DFT results

With DFT-r2SCAN, we obtain for the (11-20) surface of TiAgIn [P63/mmc] (4.6 Å film) an E_vac − EF of 4.4 eV.
Calculations on GaO(001) surface [P4₁2₁2, tetragonal] (6.7-Å-thick slab) with r2SCAN+SOC yield a surface energy γ of 1.7 J/m2.